Calculated properties

Q: What does MACE-MPA-0+D3(BJ) (machine-learned potential) give for Sr2ZrO4 (Pbam) (-1% biaxial strain in the (010) plane)?
A: The V/N is 14.9 Å^3/atom.